Compound; Symmetry; Functional; Volume [Å³/atom]
Ta5Nb2Mn; Pbam, no. 55; DFT (r2SCAN); 17.5